First-principles data

At the HISS level, Sc on Si's site next to Sc on Si's site in 4H-SiC (P63mc) (on the quasi-cubic site of Si and the quasi-cubic site of Si, net spin 0 μB at charge 0 and 1 μB at charge -1, in a metastable form at charge -1) (remark: the spin is unsure; may be a broken-symmetry spin state; such values missed their lab check) shows an E$_{em}$ for electron capture at q = 0 (vertical, if radiative) of 2.39 eV, a vertical photoionisation energy for electron release from charge state -1 of 3.39 eV, a vertical emission energy for recombination of a valence band hole with the defect in charge state -1 of 0.29 eV and an E$_{abs}$ for hole photoemission to the valence band from q = 0 (vertical) of 1.29 eV.
According to DD-r2SCAN, an Al–Al defect pair (AlHf–AlHf) in baddeleyite-type HfO$_2$ (net spin 1 μB at charge -1 and 0 μB at charge -2, in a metastable form at charge -1) (remark: one charge is never the lowest (negative U); such values missed their lab check) has an E$_{em}$ for electron capture at q = -1 (vertical, if radiative) of 3.50 eV.